Calculated properties

Al3B3As4Sb2 in P3m1; r2SCAN meta-GGA; formation energy per atom 0.04 eV per atom
NiMgAs in F-43m; HSE06 hybrid DFT; formation energy per atom -0.50 eV per atom
Cs4HgP2 in R-3m; DFT-LDA (remark: doubtful: it includes the strain energy of another functional's geometry); formation energy per atom -0.41 eV per atom
Pb3S2Te in Immm; DFT-LDA; formation energy per atom -0.49 eV per atom
TaRhCu4 in F-43m; rSCAN (remark: doubtful: it includes the strain energy of another functional's geometry); formation energy per atom -0.14 eV per atom
La3Cu7Pd2 in R-3m; optB88-vdW (remark: doubtful: it includes the strain energy of another functional's geometry); formation energy per atom -0.28 eV per atom
Ag7Al in P-1; HSE06 hybrid DFT (remark: doubtful: it includes the strain energy of another functional's geometry); formation energy per atom -0.03 eV per atom
TeSe3O8 in C2; r2SCAN meta-GGA; formation energy per atom -0.81 eV per atom
SrAgGa3 in I4mm; RPA@r²SCAN (remark: doubtful: it includes the strain energy of another functional's geometry); formation energy per atom -0.37 eV per atom
AgAuAl2O4 in P-6m2; r2SCAN meta-GGA; formation energy per atom -2.18 eV per atom
Zr2IrCo in R-3m; PET-OMat-S (machine-learned potential); formation energy per atom -0.59 eV per atom
Ti4IrRh3As4 in P-43m; rSCAN (remark: doubtful: it includes the strain energy of another functional's geometry); formation energy per atom -0.99 eV per atom